crystal & symmetry & case & method & remark & result \\
\hline
SnHg4SeTe4 & R3m & - & MACE-MPA-0 (machine-learned potential) & doubtful: it includes the strain energy of another functional's geometry & formation energy -0.1 eV per atom \\
HfCdO$_{3}$ & No. 161 & - & DFT (r2SCAN) & - & bulk modulus 187 GPa \\
NiFePBr & - & sheet, -1.6% uniaxial strain in its plane, at right angles to a shortest lattice vector & PET-OMat-S (machine-learned potential) & - & lowest optical phonon at the zone centre (negative if imaginary) 88.27 cm⁻¹ \\
Ba2FeNbO6 & P4/mmm & - & CHGNet 0.3.0 (machine-learned potential) & - & elastic constant C44 57.85 GPa; Poisson's ratio (Hill average) 0.293; longitudinal speed of sound in a polycrystal 5.880 km/s; transverse speed of sound in a polycrystal 3.183 km/s; elastic Debye temperature 438.6 K \\